First-principles data

* β-Si3N4(0001) with 6.0 NH2 and 6.0 NH per nm², then modified (added HF: 0.7 per nm²), recoil ejection of SiF(NH2) from the surface, kick along the outward normal to the group SiF(NH2) as a whole, which has 2 Si-N bonds to the surface and whose Si lies 1.57 Å below the highest atom, 1.50 nm² cell at 0 K: r2SCAN meta-GGA mean Bader charge on the bonded N neighbors before the kick -2.00 e
* the reaction SiH2Cl2* → SiHCl2* + H* on Si-terminated Mo3Si(110) precovered with 8.9 Si per nm², 1.35 nm² cell: harmonic transition-state theory on r2SCAN+rVV10//rev-vdW-DF2 (remark: the same calculation in rev-vdW-DF2 missed its lab check on clean surfaces' barriers) log10 of the forward rate constant in s⁻¹ at 200 °C 8.4, log10 of the forward rate constant in s⁻¹ at 300 °C 8.9, log10 of the forward rate constant in s⁻¹ at 400 °C 9.3, log10 kb (s⁻¹ per site, unit coverages) at 300 °C -0.1, log10 of the reactive sticking probability at 300 °C -3.1
* amorphous In-Ga-Zn-O (In:Ga:Zn = 2:1:2), In atom (bonded to 6 O; 3.75 Å from the defect) at an O vacancy (charge +2; the missing O was bonded to 2 In and 1 Ga; nearest metals Ga at 2.0 Å, In at 2.2 Å, In at 2.5 Å, Ga at 3.3 Å and Zn at 3.6 Å): r2SCAN meta-GGA (remark: not checked against measurements; a learned potential made the glass; includes a lasting rearrangement of the glass; without the cell's charged background, about 0.2 eV higher per unit of positive charge; with the core hole its sign may differ) In 1s XPS binding energy shift (initial-state approximation) referenced to the mean of all In sites in the defect-free film 0.00 eV, change in the atom's initial-state In 1s binding energy on introducing the defect 0.16 eV
* (111) surface of germanium with every outermost atom terminated by a single hydrogen atom, etch step (*Ge)GeF3 + HF(g) + HF(g) → *GeH + GeF4(g) + HF(g) (HF breaking the last Ge-Ge back bond, with a second HF as the proton's relay; once the site has reacted with 2 HF), supercell cross-section 1.25 nm²: HSE06-D3(BJ)//r2SCAN+rVV10 with a ωB97M-V cluster correction (remark: not checked against measurements; a better way to the gas may need less; may include the relief of strain in an etched pit; other bonds change too; the product probably lies well above its usual form) ΔE_des for removal of both gas-phase products 0.49 eV